| formula | space group | system | theory | remark | result |
|---|---|---|---|---|---|
| CaF₂ | - | vacancy-mediated Al diffusion on the Ca sublattice, fluorite-type, -1 charge state | DFT-HSE06 | this method missed its lab check | migration energy barrier for 3D percolation 1.54 eV |
| LiGa | Fd-3m | Ga migration by the vacancy mechanism, path: the easiest | r2SCAN on a learned potential's paths | - | diffusion energy barrier 1.06 eV |